{"formula": "Zn₂BaGeSi", "sg": "I4mm, No. 107", "case": "La_Ba center, 1/5 substitution", "xc": "r²SCAN", "cell length a [Å]": 4.490, "lattice parameter c [Å]": 10.22, "mean dopant-site bond length (CN = 18) [Å]": 3.433, "relative change in mean atomic volume [%]": -1.834}
{"formula": "Ga₃B₄P₇", "sg": "I-4m2, No. 119", "case": "Sn_B center (site 1 of 2), 12.5% Sn doping", "xc": "r²SCAN", "cell length a [Å]": 3.522, "lattice parameter c [Å]": 35.95, "mean dopant-site bond length (CN = 4) [Å]": 2.455, "relative change in mean atomic volume [%]": 5.855}
{"formula": "HfSnPtS6", "case": "Al substituting for Pt in a sheet, 1 in 4", "xc": "r²SCAN", "cell length a [Å]": 6.208, "thickness d from the bottommost to the topmost atom [Å]": 2.894, "mean dopant-site bond length (CN = 6) [Å]": 2.441, "per-atom area change ΔA/A0 [%]": -0.787}
{"formula": "SiO₂", "sg": "C2/m, No. 12", "case": "P_Si center (site 1 of 3), 1/12 substitution", "xc": "HSE", "cell length a [Å]": 10.36, "unit-cell edge length b [Å]": 14.97, "lattice parameter c [Å]": 8.803, "mean dopant-site bond length (CN = 4) [Å]": 1.618, "relative change in mean atomic volume [%]": -2.730}
{"formula": "Al₆CuIr", "sg": "P4/mmm, No. 123", "case": "Co_Cu center, 1/4 substitution", "xc": "r²SCAN", "cell length a [Å]": 3.845, "lattice parameter c [Å]": 7.728, "mean dopant-site bond length (CN = 12) [Å]": 2.702, "relative change in mean atomic volume [%]": -1.393}
{"formula": "Pd₉Y₂Te", "sg": "P4/mmm, No. 123", "case": "Fe_Pd center (site 2 of 4), 1/36 substitution", "xc": "r²SCAN", "cell length a [Å]": 4.071, "lattice parameter c [Å]": 12.31, "mean dopant-site bond length (CN = 12) [Å]": 2.880, "relative change in mean atomic volume [%]": 0.068}
{"formula": "A15 Mo₃Si", "sg": "Pm-3n, No. 223", "case": "Hf_Mo center, 8.33% Hf doping", "xc": "r²SCAN", "cell length a [Å]": 4.917, "mean dopant-site bond length (CN = 14) [Å]": 2.873, "relative change in mean atomic volume [%]": 1.958}
{"formula": "Ca2Rh", "sg": "Fm-3m", "xc": "r²SCAN", "cell length a [Å]": 6.879}
{"formula": "kesterite Cu2ZnSnSe4", "sg": "I-4", "case": "Ge substituting for Sn, 1 in 4", "xc": "r²SCAN", "cell length a [Å]": 5.678, "lattice parameter c [Å]": 11.31, "mean dopant-site bond length (CN = 4) [Å]": 2.431, "relative change in mean atomic volume [%]": -1.432}
{"formula": "AmI₂", "sg": "P2₁/c, No. 14", "case": "Se_I center (3-fold site), 1/16 substitution", "xc": "GGA-PBEsol", "cell length a [Å]": 7.196, "unit-cell edge length b [Å]": 8.011, "lattice parameter c [Å]": 7.651, "mean dopant-site bond length (CN = 3) [Å]": 2.851, "relative change in mean atomic volume [%]": -1.675}
{"formula": "V₂TaSi₆", "sg": "C222, No. 21", "xc": "r²SCAN", "cell length a [Å]": 4.651, "unit-cell edge length b [Å]": 7.980, "lattice parameter c [Å]": 6.405}
{"formula": "zeta-Nb₂O₅", "case": "Zn_Nb center, 1/8 substitution", "xc": "r²SCAN", "cell length a [Å]": 12.84, "unit-cell edge length b [Å]": 4.936, "lattice parameter c [Å]": 5.567, "mean dopant-site bond length (CN = 6) [Å]": 2.061, "relative change in mean atomic volume [%]": 1.329}